| Formula | Symmetry | Case | Method | Remark | Result |
|---|---|---|---|---|---|
| Sr$_2$MnO$_3$F | P4/nmm | (100) surface, 7.6 Å thick film | hybrid DFT (HSE06) | not the ground state; doubtful: it includes the strain energy of another functional's geometry | surface energy γ 0.64 J m⁻² |
| CsCO$_3$ | R$\bar{3}$c | neutral oxygen vacancy defect (VO), 40-atom cell, μ$_i$ = μ$_i$(pure element) | DFT (PBEsol) | doubtful: the cells may be in different spin or electronic states, so their differences needn't come from the stated change | defect formation energy -2.10 eV |
| Ba$_4$Zn$_2$N$_2$AsP | Pm | - | DFT (PBEsol) | - | volume per atom 24.7 Å³/atom |
| Zn$_6$Se$_5$Te | P31m | (10$\bar{1}$0) surface, 12.1 Å thick film | hybrid DFT (HSE06) | - | electron affinity 3.43 eV |